With transition-state theory with Eckart tunneling on ωB97M-V//ωB97X-D3(BJ), we obtain for the gas-phase abstraction Si(CH3)3(N(CH3)2) + NH2 → Si(CH2)(CH3)2(N(CH3)2) + NH3 a log10 of the high-pressure-limit rate constant (cm³ molecule⁻¹ s⁻¹) at 100 °C of -17.3, a log10 of the high-pressure-limit rate constant (cm³ molecule⁻¹ s⁻¹) at 200 °C of -16.7, a log10 of the high-pressure-limit rate constant (cm³ molecule⁻¹ s⁻¹) at 300 °C of -16.2 and a log10 of the high-pressure-limit rate constant (cm³ molecule⁻¹ s⁻¹) at 400 °C of -15.8. Calculations on gas-phase protolytic ligand exchange between HfCl4 and HN(CH3)2 forming Hf(N(CH3)2)Cl3 and HCl with transition-state theory with Eckart tunneling on PW6B95-D3(BJ)//ωB97X-D3(BJ) (remark: the same calculation in ωB97M-V missed its lab check on rates) yield a log10 of the high-pressure-limit rate constant (cm³ molecule⁻¹ s⁻¹) at 100 °C of -22.0, a log10 of the high-pressure-limit rate constant (cm³ molecule⁻¹ s⁻¹) at 200 °C of -20.3, a log10 of the high-pressure-limit rate constant (cm³ molecule⁻¹ s⁻¹) at 300 °C of -19.1 and a log10 of the high-pressure-limit rate constant (cm³ molecule⁻¹ s⁻¹) at 400 °C of -18.2. With transition-state theory with Eckart tunneling on PW6B95-D3(BJ)//ωB97X-D3(BJ), we obtain for the gas-phase reaction of Mo(CO)5 with H2S giving the oxidative-addition product MoH(SH)(CO)5 (remark: the same calculation in ωB97M-V missed its lab check on rates; overstated, as the saddle lies below the reactants; may be far slower at low pressure) a log10 of the high-pressure-limit rate constant (cm³ molecule⁻¹ s⁻¹) at 100 °C of -14.1, a log10 of the high-pressure-limit rate constant (cm³ molecule⁻¹ s⁻¹) at 200 °C of -13.9, a log10 of the high-pressure-limit rate constant (cm³ molecule⁻¹ s⁻¹) at 300 °C of -13.6 and a log10 of the high-pressure-limit rate constant (cm³ molecule⁻¹ s⁻¹) at 400 °C of -13.5. Calculations on the homogeneous gas-phase protolytic reaction between In(CH3)2(NH2) and NH3 producing In(CH3)(NH2)2 and CH4 with transition-state theory with Eckart tunneling on PBE0-D3(BJ)//ωB97X-D3(BJ) (remark: the same calculation in ωB97M-V missed its lab check on rates) yield a log10 of the high-pressure-limit rate constant (cm³ molecule⁻¹ s⁻¹) at 100 °C of -24.5, a log10 of the high-pressure-limit rate constant (cm³ molecule⁻¹ s⁻¹) at 200 °C of -22.4, a log10 of the high-pressure-limit rate constant (cm³ molecule⁻¹ s⁻¹) at 300 °C of -20.9 and a log10 of the high-pressure-limit rate constant (cm³ molecule⁻¹ s⁻¹) at 400 °C of -19.7. With transition-state theory with Eckart tunneling on PW6B95-D3(BJ)//ωB97X-D3(BJ), we obtain for the gas-phase abstraction Rh(MeCp)(chd) + F → Rh(cyclo[C(CH2)CHCHCHCH])(chd) + HF (chd: 1,3-cyclohexadiene) (remark: not checked against measurements; in ωB97M-V at 300 °C it's limited by collisions, so only an upper bound; overstated, as the saddle lies below the reactants) a log10 of the high-pressure-limit rate constant (cm³ molecule⁻¹ s⁻¹) at 100 °C of -9.3, a log10 of the high-pressure-limit rate constant (cm³ molecule⁻¹ s⁻¹) at 200 °C of -9.2, a log10 of the high-pressure-limit rate constant (cm³ molecule⁻¹ s⁻¹) at 300 °C of -9.2 and a log10 of the high-pressure-limit rate constant (cm³ molecule⁻¹ s⁻¹) at 400 °C of -9.2. With transition-state theory with Eckart tunneling on PW6B95-D3(BJ)//ωB97X-D3(BJ) (ωB97X-V for some structures), we obtain for the gas-phase ligand exchange MoOCl4 + Al(N(CH3)2)3 → MoO(N(CH3)2)Cl3 + Al(N(CH3)2)2Cl (remark: not checked against measurements; in ωB97M-V at 300 °C it's limited by collisions, so only an upper bound; overstated, as the saddle lies below the reactants) a log10 of the high-pressure-limit rate constant (cm³ molecule⁻¹ s⁻¹) at 100 °C of -9.7, a log10 of the high-pressure-limit rate constant (cm³ molecule⁻¹ s⁻¹) at 200 °C of -9.6, a log10 of the high-pressure-limit rate constant (cm³ molecule⁻¹ s⁻¹) at 300 °C of -9.6 and a log10 of the high-pressure-limit rate constant (cm³ molecule⁻¹ s⁻¹) at 400 °C of -9.8. Calculations on the gas-phase insertion WH2Cp2 + SiHCl → WH(SiH2Cl)Cp2 with transition-state theory with Eckart tunneling on PBE0-D3(BJ)//ωB97X-D3(BJ) (remark: the same calculation in ωB97M-V missed its lab check on rates; overstated, as the saddle lies below the reactants; may be far slower at low pressure) yield a log10 of the high-pressure-limit rate constant (cm³ molecule⁻¹ s⁻¹) at 100 °C of -9.5, a log10 of the high-pressure-limit rate constant (cm³ molecule⁻¹ s⁻¹) at 200 °C of -9.8, a log10 of the high-pressure-limit rate constant (cm³ molecule⁻¹ s⁻¹) at 300 °C of -10.4 and a log10 of the high-pressure-limit rate constant (cm³ molecule⁻¹ s⁻¹) at 400 °C of -10.9. With transition-state theory with Eckart tunneling on PW6B95-D3(BJ)//ωB97X-D3(BJ), we obtain for the gas-phase protolysis Rh(EtCp)(CO)2 + PH3 → Rh(PH2)(CO)2 + EtCpH (EtCpH: 1-ethylcyclopentadiene) (remark: the same calculation in ωB97M-V missed its lab check on rates) a log10 of the high-pressure-limit rate constant (cm³ molecule⁻¹ s⁻¹) at 100 °C of -27.5, a log10 of the high-pressure-limit rate constant (cm³ molecule⁻¹ s⁻¹) at 200 °C of -24.5, a log10 of the high-pressure-limit rate constant (cm³ molecule⁻¹ s⁻¹) at 300 °C of -22.7 and a log10 of the high-pressure-limit rate constant (cm³ molecule⁻¹ s⁻¹) at 400 °C of -21.3.